Computed values

r2SCAN+rVV10 gives tin molybdenum oxide (Sn3MoO6) (space group P21/c) a ΔE_f of -1.80 eV atom⁻¹.
r2SCAN meta-GGA predicts that the Fe-Cu-Al compound Fe6Cu2Al (space group R-3) has a density of 7.64 g/cm3, an E_hull (compound itself excluded from the hull) of 117 meV atom⁻¹, an E_coh per atom of 4.35 eV atom⁻¹ and a density of states at the Fermi level of 0.71 per eV per atom.
r2SCAN meta-GGA predicts that the (011) surface of MnS (space group Ibam) has an ionisation energy of 5.42 eV.
r2SCAN+rVV10 gives vanadyl molybdate (space group Pmn21) a bulk elastic modulus of 109 GPa.
r2SCAN meta-GGA predicts that Ti2Sc4O3N3 (space group P-3m1) has an average volume per atom of 10.5 Å^3/atom.
r2SCAN+rVV10 predicts that Mg2Sc2Se5 (space group P2/m) has an average volume per atom of 22.3 Å^3/atom.
r2SCAN meta-GGA gives tantalum niobium nitride (TaNb3N6) (space group Pmc21) a density of 9.04 g/cm3, an E_hull (compound itself excluded from the hull) of 37 meV atom⁻¹, an E_coh per atom of 6.76 eV atom⁻¹ and a density of states at the Fermi level of 0.26 per eV per atom.
r2SCAN+rVV10 gives the Ta-Ir-Bi compound Ta3Ir3Bi2 (space group R3m) a ΔE_f of -0.01 eV atom⁻¹.
r2SCAN+rVV10 predicts that zinc gallium hafnium sulfide (ZnGa2HfS6) (space group C2/m) has an average volume per atom of 21.5 Å^3/atom.
r2SCAN+U gives vanadium(II) phosphate (space group C2/m) a rigidity modulus of 85 GPa and an elastic modulus (E) of 216 GPa.
r2SCAN meta-GGA gives the (112) surface of Mg-Au compound MgAu (space group I41/amd) a workfunction of 4.23 eV.
r2SCAN meta-GGA predicts that Nb5V2N8 (space group Cmcm) (remark: the magnetic order is undecided) has a maximum local magnetic moment of 1.27 Bohr magnetons, a saturation magnetization of 0.23 T, a magnitude of the spin polarization at the Fermi level of 89 % and a FM stabilisation energy against the most favourable competing order of 2.3 meV per magnetic atom.
r2SCAN meta-GGA gives iron palladium silicide (Fe2PdSi2) (space group I4/mmm) (NSP calculation) a bulk elastic modulus of 182 GPa.
r2SCAN+rVV10 predicts that Ag11Au5Te8 (space group C2) has an average volume per atom of 23.4 Å^3/atom.
r2SCAN+rVV10 gives zinc aluminum tin oxide (ZnAl2SnO6) (space group Cm) a density of 5.42 g/cm3, an E_hull (compound itself excluded from the hull) of 64 meV atom⁻¹ and an E_coh per atom of 5.56 eV atom⁻¹.
Measurements on GeSe2 (amorphous) find an optical gap of 2.24 eV (298 K, approximate). r2SCAN+rVV10 predicts that germanium diselenide (space group Pna21) has a calculated band gap E_g of 1.70 eV.